Calculated properties

InYTe₂ (R-3m, #166) by PBEsol => B_0 33 GPa
Cu₂TiSi (P4/mmm, #123) by SevenNet-l3i5 (machine-learned potential) => B_0 123 GPa
Fe2SnGe (P4/mmm) by PBEsol => B_0 182 GPa
Nb2AlN (R-3m) by PBEsol => B_0 180 GPa
AlAg₃ (P-6m2, #187) by PET-OMAD-S (machine-learned potential) => B_0 110 GPa
WVS₂Te₂ (P3m1, #156) by rVV10 => B_0 46 GPa
VTaW₂C₂ (Cm, #8) by PBEsol => B_0 283 GPa
ordered Ga₀.₅In₀.₅S (R-3m, #166) by optB88-vdW => B_0 54 GPa
BiSn₂Au₆Sb₃ (Amm2, #38) by PBEsol => B_0 89 GPa
CaWO4 (I41/a) by PET-OMAD-S (machine-learned potential) => B_0 81 GPa; vs experiment: bulk modulus 80.54 GPa (tetragonal, 293 K, Hill average of measured adiabatic single-crystal elastic constants)
CuAg₅ (P4/mmm, #123) by PET-OMat-S (machine-learned potential) => B_0 92 GPa
SnInAu (F-43m, #216) by PBEsol => B_0 75 GPa